DFT results

optB88-vdW//rev-vdW-DF2 gives CH3CHCH2 adsorbed on Pt(111) (remark: the same calculation in rev-vdW-DF2 missed its lab check on binding energies) a harmonic Gibbs free energy of adsorption at 10 Pa and 200 °C of -0.14 eV, a harmonic Gibbs free energy of adsorption at 10 Pa and 300 °C of 0.13 eV and a harmonic Gibbs free energy of adsorption at 10 Pa and 400 °C of 0.40 eV. rev-vdW-DF2 predicts that AlH(N(CH3)2)2/Al-terminated Ni2Al3(10-11) (remark: this method missed its lab check on binding energies) has a harmonic Gibbs free energy of adsorption at 10 Pa and 200 °C of -1.65 eV, a harmonic Gibbs free energy of adsorption at 10 Pa and 300 °C of -1.33 eV and a harmonic Gibbs free energy of adsorption at 10 Pa and 400 °C of -1.01 eV.